Calculated properties

We ran DFT-r2SCAN on olivine-type calcium orthogermanate and found that its phonon cutoff frequency is 810 cm⁻¹, its highest zone-centre LO frequency is 810 cm⁻¹, its average phonon frequency ⟨ω⟩ is 355 cm⁻¹, its Debye temperature ΘD based on the mean phonon frequency ⟨ω⟩ is 682 K, its widest gap in the phonon density of states is 148 cm⁻¹ and its vibrational zero-point energy is 66.1 meV per atom.
When LaCrAsO [P4/nmm, no. 129] is calculated with DFT-r2SCAN, the phonon cutoff frequency is 520 cm⁻¹, the average phonon frequency ⟨ω⟩ is 207 cm⁻¹, the Debye temperature ΘD based on the mean phonon frequency ⟨ω⟩ is 398 K, the widest gap in the phonon density of states is 24 cm⁻¹, the vibrational zero-point energy is 38.6 meV per atom and the gravimetric heat capacity at constant volume (298 K) is 0.320 J g⁻¹ K⁻¹.
We ran r2SCAN+rVV10 on CaIn4SnS8 [R3m] and found that its phonon cutoff frequency is 369 cm⁻¹, its average phonon frequency ⟨ω⟩ is 173 cm⁻¹, its Debye temperature ΘD based on the mean phonon frequency ⟨ω⟩ is 332 K, its widest gap in the phonon density of states is 19 cm⁻¹, its vibrational zero-point energy is 32.2 meV per atom and its gravimetric heat capacity at constant volume (298 K) is 0.372 J g⁻¹ K⁻¹.
We ran DFT-r2SCAN on L12 TaIr₃ and found that its phonon cutoff frequency is 220 cm⁻¹, its average phonon frequency ⟨ω⟩ is 146 cm⁻¹, its Debye temperature ΘD based on the mean phonon frequency ⟨ω⟩ is 281 K, its widest gap in the phonon density of states is 0 cm⁻¹, its vibrational zero-point energy is 27.2 meV per atom and its gravimetric heat capacity at constant volume (298 K) is 0.126 J g⁻¹ K⁻¹.
When LuTiO₃ perovskite is calculated with r2SCAN+U, the phonon cutoff frequency is 689 cm⁻¹, the highest zone-centre LO frequency is 689 cm⁻¹, the average phonon frequency ⟨ω⟩ is 335 cm⁻¹, the Debye temperature ΘD based on the mean phonon frequency ⟨ω⟩ is 642 K, the widest gap in the phonon density of states is 43 cm⁻¹ and the vibrational zero-point energy is 62.3 meV per atom.
We ran r2SCAN+U on KMn(CO3)F [P-6c2] and found that its phonon cutoff frequency is 1535 cm⁻¹, its highest zone-centre LO frequency is 1535 cm⁻¹, its average phonon frequency ⟨ω⟩ is 434 cm⁻¹, its Debye temperature ΘD based on the mean phonon frequency ⟨ω⟩ is 833 K, its widest gap in the phonon density of states is 348 cm⁻¹ and its vibrational zero-point energy is 80.8 meV per atom.
We ran DFT-r2SCAN on NaIO3 [Pnma] and found that its phonon cutoff frequency is 831 cm⁻¹, its highest zone-centre LO frequency is 831 cm⁻¹, its average phonon frequency ⟨ω⟩ is 319 cm⁻¹, its Debye temperature ΘD based on the mean phonon frequency ⟨ω⟩ is 611 K, its widest gap in the phonon density of states is 309 cm⁻¹ and its vibrational zero-point energy is 59.2 meV per atom.
We ran DFT-r2SCAN on SrIr₂O₆ [P3̄1m, no. 162] and found that its phonon cutoff frequency is 684 cm⁻¹, its average phonon frequency ⟨ω⟩ is 358 cm⁻¹, its Debye temperature ΘD based on the mean phonon frequency ⟨ω⟩ is 686 K, its widest gap in the phonon density of states is 83 cm⁻¹, its vibrational zero-point energy is 66.5 meV per atom and its gravimetric heat capacity at constant volume (298 K) is 0.300 J g⁻¹ K⁻¹.